1. CsSrCl3 (P4/mbm): r2SCAN+rVV10 bulk modulus 24 GPa
2. Ba1 Cr2 O8 Sr2 (C2): r2SCAN+U electric field gradient Vzz at Ba -22.3 ×10²¹ V/m², Ba-site field-gradient asymmetry parameter 0.02, magnitude of the Ba quadrupole coupling constant 127 MHz, highest-frequency Ba NQR line 63.7 MHz, electric field gradient Vzz at Sr -5.86 ×10²¹ V/m², Sr-site field-gradient asymmetry parameter 0.18